r2SCAN+rVV10 run on Ga2O3 with an amorphous structure, one N2 molecule, at one cell's bottleneck, in a ring of 6 Ga and 6 O atoms, centred 1.16 Å from the nearest atom of the undisturbed glass, closest contact N to O 2.31 Å (remark: not checked against measurements; a learned potential made the glass; bonds of the glass change; for the intact gas, which may also react with the glass; a lower path may be missing) finished: activation energy of permeability (peak of the lowest-barrier path across the glass, gas-phase reference) = 4.84 eV, diffusion activation energy E_D (maximum along the most favourable pathway through the glass, measured from the most stable site) = 3.90 eV, ΔE_ZPE for the barrier to permeation = 0.06 eV